Simulation summary

With harmonic transition-state theory on r2SCAN+rVV10//rev-vdW-DF2, we obtain for the dissociation of Mo(CH3C(CH2)(CH3)N)* into Mo* and CH3C(CH2)(CH3)N* on Si-terminated Mo3Si(110) (remark: the same calculation in rev-vdW-DF2 missed its lab check on barriers; the saddle has no imaginary mode on a rigid slab; an earlier saddle may be higher) a log10 of the forward rate constant in s⁻¹ (200 °C) of 2.7, a log10 of the forward rate constant in s⁻¹ (300 °C) of 4.5, a log10 of the forward rate constant in s⁻¹ (400 °C) of 5.8 and a log10 of the backward rate constant in s⁻¹ (300 °C, per site at unit coverages) of 6.8.
Calculations on PhEt adsorbed on bare Cu(111) (coverage 0.67 per nm², intact) with r2SCAN+rVV10 yield a deformation energy of the surface of 0.03 eV, a deformation energy of the adsorbate of 0.06 eV, an interaction energy of the deformed adsorbate and surface of -1.14 eV and a nonlocal dispersion term of the adsorption energy of -0.65 eV.
Calculations on O interstitial migration in Ni (space group Fm-3m) (FM state, at the energy maximum along the 3D migration path, O 4-fold coordinated to Ni) with RPBE yield a Bader charge of O of -0.96 e, a Bader volume of O of 8.0 Å³, a magnetic moment of O of 0.16 μB and a change in total magnetic moment from the perfect crystal of -0.4 μB.
With r²SCAN, we obtain for an In atom (bonded to 5 O; 3.38 Å from the defect) at interstitial H (charge +1; as a hydroxyl; nearest metals In at 2.6 Å, In at 2.7 Å, In at 2.8 Å, In at 2.9 Å and In at 3.1 Å) in amorphous form of In2O3 (remark: not checked against measurements; a learned potential made the glass; without the cell's charged background, about 0.2 eV higher per unit of positive charge; with the core hole its sign may differ) an initial-state In 1s binding-energy shift (relative to its element's mean in the defect-free film) of -0.08 eV and an initial-state In 1s binding-energy shift (relative to the same atom without the defect) of 0.13 eV.